First-principles data

non-crystalline Ga-Zn oxide of metal composition Ga:Zn = 1:1, O atom (bonded to 1 Ga and 2 Zn; 3.01 Å from the defect) at interstitial H (charge -1; as a hydroxyl; nearest metals Ga at 2.3 Å, Zn at 2.5 Å, Zn at 2.8 Å, Zn at 2.9 Å and Zn at 3.0 Å) by LAK on r2SCAN geometries (remark: such values missed their lab check; a learned potential made the glass; metals trap two of the electrons, and in HSE06 such forms are almost never as stable as charge +1; includes a lasting rearrangement of the glass) → quadrupole coupling C_Q of ¹⁷O 4.70 MHz